Simulation summary

RPBE//rev-vdW-DF2 predicts that H2O2* → 2 OH* on Cp-precovered Mo(110) (2.3 Cp/nm²) (slab cell with a surface area of 1.75 nm²) (remark: no saddle, as the path falls straight to the products; a reactant or product has no intact minimum) has an E_max(proposed path) − E(separately adsorbed products) of 4.57 eV and a barrier along the proposed path, relative to the gas-phase reactant of -0.12 eV. LAK on r2SCAN geometries predicts that an O atom (bonded to 2 Ga and 2 Zn; 2.85 Å from the defect) at an O vacancy with one H 2.9 Å away (charge -1; as H on metal; the missing O was bonded to 3 Ga; the metals nearest to the vacant site are Ga at 1.5 Å, Ga at 1.6 Å, Ga at 2.1 Å, Ga at 3.1 Å and Ga at 3.5 Å) in amorphous Ga-Zn oxide (Ga:Zn = 5:1) (remark: such values missed their lab check; a learned potential made the glass; metals trap two of the electrons) has a ¹⁷O NMR quadrupolar coupling parameter C_Q of 2.82 MHz. ωB97M-V//ωB97X-D3(BJ) predicts that the gas-phase dissociative electron attachment e⁻ + Sn(hmds)(OH) → Sn(hmds) + OH⁻ (hmds: bis(trimethylsilyl)amido) (remark: not checked against measurements) has a 0 K thermochemical threshold energy of 2.31 eV. HISS + one-dimensional multiphonon theory with HSE06 coupling predicts that Bi_Si-Au_Si in Si (N↑ − N↓ equivalent to 3 μB at q = +1 and 2 μB at q = 0, higher-lying local minimum at q = 0) (remark: the spin is unsure; from an extrapolated curve; such values missed their lab check badly, and real capture can be far faster) has a direct NMP hole capture cross section, 300 K, charge state 0 of 4.1e-17 cm². r2SCAN ΔSCF on r2SCAN+rVV10 geometries predicts that a C atom (bonded to 3 C and Ru) of intact adsorbed (2,4-dimethylpentadienyl)(ethylcyclopentadienyl)ruthenium on bare W(110) (coverage 0.88 per nm²) (remark: its lab check passed, but had no case like this; partly dissociated, with a bond stretched by over 18%; a charge-transfer final state, so the main line may lie higher) has a C 1s BE (vs. E_F, one-point calibration to experiment) of 284.85 eV. LAK on r2SCAN geometries gives an O atom (bonded to 3 In and 1 Zn; 3.41 Å from the defect) at interstitial H (charge -1; as H on metal; nearest metals In at 1.8 Å, In at 1.9 Å, In at 2.8 Å, Ga at 3.1 Å and In at 3.5 Å) in amorphous In-Ga-Zn oxide (In:Ga:Zn = 5:1:6) (remark: such values missed their lab check; a learned potential made the glass; usually not the lowest form at this charge; includes a lasting rearrangement of the glass) a ¹⁷O NMR quadrupolar coupling parameter C_Q of -1.99 MHz. optB88-vdW//rev-vdW-DF2 predicts that the reaction Ru(dmbd)(CO)3* → Ru(CO)3* + dmbd* on Al-terminated RuAl(100) precovered with 1.2 dmbd per nm² (1.61 nm² cell, dmbd: 2,3-dimethylbutadiene) (remark: the same calculation in rev-vdW-DF2 missed its lab check on clean surfaces' barriers) has an E_a from the adsorbed reactant of 0.67 eV. PBEsol on HSE06 geometries gives O_N-N_O in Si2N2O (Cmc21) (charge -1, spin 1/2, about C1 symmetry, nucleus: Si with 1 O at 1.61 Å and 2 N at 1.75 Å, with the most spin) (remark: this charge is never the stable one; the isotropic part lacks core polarization) an isotropic ²⁹Si hyperfine parameter A_iso of -917 MHz and an axial spin-dipolar term b of the ²⁹Si A-tensor (A∥ = a_iso + 2b) of -55.3 MHz.